DFT results

Calculations on the (211) facet of ZrPb₂ [I4/mcm, no. 140] with r²SCAN yield a work function of 3.75 eV. Calculations on AgBeAlTe₃ [Cc, no. 9] with r2SCAN+rVV10 yield a formation energy of -0.39 eV per atom. Calculations on Ba₂InAlO₅ [P6₃/mmc, no. 194] with HSE06 yield a formation energy of -2.59 eV per atom. Calculations on CHP [R3m] with r2SCAN+rVV10 yield a density of 2.18 g/cm³, an energy above competing phases of 192 meV/atom and a cohesive energy of 4.45 eV/atom. Calculations on BaBi₂V₄O₁₆ [P3̄, no. 147] with r2SCAN+rVV10 yield a shear modulus of 21 GPa and a Young's modulus of 53 GPa. Calculations on VWO5 [P4/n] with r2SCAN+U+rVV10 yield a density of 5.80 g/cm³. With r2SCAN, against HSE06's band edges, we obtain for the point defect Hᵢ in Li₃Nb₂WO₆ [P1̄, no. 2] a formation energy of interstitial H⁺ at the valence-band top of 2.31 eV. With GGA-PBEsol, we obtain for the neutral point defect V_O in Zr₃₆SiO₃₆ [Cm, no. 8] (O-rich) a formation energy of 4.00 eV. Calculations on La9O9(O3)(O2)4 [Cm] with r²SCAN yield a formation energy of -2.88 eV per atom. Calculations on ZrPbB [R3̄m, no. 166] with GGA-PBEsol yield a volume of 17.8 Å³ per atom. Calculations on the point defect Se_Br in Cd₃Te₂Br₂ [P4̄m2, no. 115] with the study of a defect (r2SCAN+rVV10, against HSE06's band edges) yield a defect's formation energy in mid-gap, under the growth that favours it of 0.83 eV. Calculations on BaTa26W20As4 [P4/mmm] with r2SCAN+rVV10 yield a surface energy of the lowest termination of the easiest face of 0.84 J/m². With r²SCAN, we obtain for Ni9Si [Cmmm] a density of 8.80 g/cm³, an energy above competing phases of 22 meV/atom, a cohesive energy of 4.81 eV/atom and a states at Fermi level of 1.01 per eV per atom. Calculations on Ta₃Co₄Be₈ [Fm3̄m, no. 225] with r²SCAN yield a volume of 10.4 Å³ per atom. Calculations on the (112) facet of LaCo₂AsN [Cmcm, no. 63] with RPBE yield an adsorption energy of N by RPBE of -0.23 eV. With r2SCAN+U+rVV10, we obtain for HgCo₁₂Si₁₆O₄₁Cl₈ [Cm, no. 8] (remark: the magnetic order is undecided) a largest atomic moment of 2.60 μB, a magnetisation of 0.40 T and a lead of parallel spins over the best other order of 0.0 meV per magnetic atom. Calculations on CuZn₃₇PtInTe₄₀ [Pm, no. 6] with r2SCAN+rVV10 yield a formation energy of -0.49 eV per atom. With r2SCAN, against HSE06's band edges, we obtain for the point defect Ni_Cu in Cu₃TaTeS₃ [R3m, no. 160] a defect's donor level, below the conduction-band bottom of 2.10 eV, a dopant acceptor level above the valence-band top of 1.32 eV and a defect's deepest level, from the nearer band edge of 1.11 eV. Calculations on AlB [Cmcm] with r²SCAN yield a density of 3.17 g/cm³, an energy above competing phases of 189 meV/atom, a cohesive energy of 4.75 eV/atom and a states at Fermi level of 0.28 per eV per atom. Calculations on S vacancy in Ag2BeSnS4 [I-4] with the study of a defect in DD-RSH-CAM (with r2SCAN's lattice and size correction) yield a defect's donor level by DD-RSH-CAM, below the conduction-band bottom of 1.92 eV and a distance of the anion vacancy's deepest level from a band edge, by DD-RSH-CAM of 0.71 eV. Calculations on RhSn₁₁Ge₃SbO₃₂ [Fmm2, no. 42] with r²SCAN yield a shear modulus of 100 GPa and a Young's modulus of 260 GPa. Calculations on the point defect Hᵢ in Ni₈Ru [I4/mmm, no. 139] with r²SCAN yield a binding energy of one added H atom of -0.21 eV, a volume that one added H atom takes up of 2.0 Å³, a change of the cell's net moment with one H atom added of -0.39 μB and a net moment lost on adding one H atom of 0.39 μB. With r²SCAN, we obtain for Sc₂AuIn [P4/mmm, no. 123] a shear modulus of 38 GPa and a Young's modulus of 99 GPa. With r2SCAN+U, we obtain for Y₇TiGeW₇O₃₂ [P1, no. 1] a bulk modulus of 140 GPa.